Calculated properties

PdV7 in I4/mmm, no. 139, neutral vanadium vacancy (next to 2 Pd and 12 V), 32-atom supercell by HSE06 → density of states within about 0.4 eV of the Fermi level 0.775 states/eV per atom
Pd4Cu3Sn2 in C2/m, neutral Sn-on-Cu antisite (next to 8 Pd and 4 Sn), 36-atom cell by HISS → density of states within about 0.4 eV of the Fermi level 0.274 states/eV per atom
Zn2AgMg4Sr in R-3m, no. 166, neutral Mg interstitial, 32-atom supercell by HSE06 → density of states within about 0.4 eV of the Fermi level 0.353 states/eV per atom
Y5Zr3N8 in R-3m by HISS → density of states within about 0.4 eV of the Fermi level 0.179 states/eV per atom
Zr3Hf3C4N2 in P-3m1, no. 164, neutral C-on-N antisite, 36-atom supercell by r²SCAN+D3(BJ)-ATM → density of states within about 0.4 eV of the Fermi level 0.164 states/eV per atom
Zn3Cu2Ca in P6/mmm, no. 191 by WC → density of states within about 0.4 eV of the Fermi level 0.433 states/eV per atom
ZnRh3La2Si4 in P-4m2, no. 115, Au on the Rh site (5-fold site), 1-in-12 replacement by PBEsol → density of states within about 0.4 eV of the Fermi level 0.572 states/eV per atom
Mg2ScAu4Al in R-3m by HSE06 → density of states within about 0.4 eV of the Fermi level 0.304 states/eV per atom